DFT results

Q: What does PBE0-D3(BJ)//ωB97X-D3(BJ) give for dissociative electron capture by gaseous Fe(O2CH)2 to form the Fe(O2CH)⁻ anion and neutral O2CH (remark: not checked against measurements)?
A: The thermochemical threshold energy at 0 K is 3.80 eV.

Task: estimate the ωB97X-D3(BJ) result for the saddle point for the gas-phase SiHCl3 + AlI3 → SiHCl2I + AlClI2 ligand-exchange reaction (singlet path).
Answer: Si-Cl distance (breaking bond) 2.32 Å, Si-Cl Mayer bond order (breaking bond) 0.70, Al-I distance (breaking bond) 2.55 Å, Al-I Mayer bond order (breaking bond) 0.81, Si-I distance (forming bond) 2.76 Å and Si-I Mayer bond order (forming bond) 0.64

Q: What does DD-RSH-CAM give for a N atom occupying a S lattice site (NS) in zinc blende cadmium sulphide (remark: this charge state isn't settled)?
A: The distance from the N atom to its nearest neighbour, S (charge +3) is 1.56 Å, the displacement of the N atom from the lattice site (charge +3) is 1.05 Å, the distance from the N atom to its nearest neighbour, S (charge +2) is 1.66 Å, the displacement of the N atom from the lattice site (charge +2) is 1.29 Å, the distance from the N atom to its nearest neighbour, Cd (charge 0) is 2.24 Å and the displacement of the N atom from the lattice site (charge 0) is 0.11 Å.

Q: What does ωB97M-V//ωB97X-D3(BJ) give for the polar dissociation of an isolated WOCl2 molecule to WOCl⁺ and Cl⁻ by electron impact (remark: not checked against measurements; a ground state's spin is unsure)?
A: The thermochemical threshold energy at 0 K is 9.63 eV.

Q: What does RPBE-D3//r2SCAN+rVV10 give for TiCl4 adsorption on OH- and H-covered Ge(100)-2×1, one OH and one H per dimer, all OH on the same side of the row (coverage 0.78 per nm², intact) (remark: not checked against measurements)?
A: The adsorption energy (negative if bound) is -0.97 eV.

Q: What does PBEsol give for layered hexagonal GaN co-doped with 33.3 cat% Ca and 16.7 cat% Ta, held flat (stress-free, one quasi-random Ga24Ca16Ta8N48 cell) (remark: not checked against measurements)?
A: The lattice constant a is 3.678 Å and the lattice constant c is 4.492 Å.

Task: estimate the LAK on r2SCAN geometries result for an O atom (bonded to 2 In and 2 Ga; 3.24 Å from the defect) at interstitial H (charge -1; as a hydroxyl; nearest metals Zn at 2.3 Å, Zn at 2.5 Å, In at 2.5 Å, In at 2.8 Å and Ga at 3.0 Å) in amorphous In-Ga-Zn oxide (In:Ga:Zn = 3:1:1) (remark: such values missed their lab check; a learned potential made the glass; metals trap two of the electrons, and in HSE06 such forms are almost never as stable as charge +1; includes a lasting rearrangement of the glass).
Answer: quadrupole coupling C_Q of ¹⁷O -1.64 MHz

Task: estimate the RPBE result for F substituting for Mo in an off-center position in Mo (molybdenum) in Im-3m (remark: not checked against measurements).
Answer: formation energy relative to that of F's most stable site 0.00 eV